Computed values

* AgCuO [Cmcm, No. 63]: PBE0 calculated lowest direct bandgap 3.298 eV
* LaRbO2 [R-3m, No. 166], under an applied pressure of 10 GPa: HSE06+D3(BJ) calculated lowest direct bandgap 2.825 eV
* Li8GeO6 [P63cm], -1% uniaxial strain along [1-100]: HSE06@PBE calculated lowest direct bandgap 5.405 eV
* ordered LiBa0.5Sr0.5Br3 [P4/mmm, No. 123]: PBE0@PBE calculated lowest direct bandgap 5.387 eV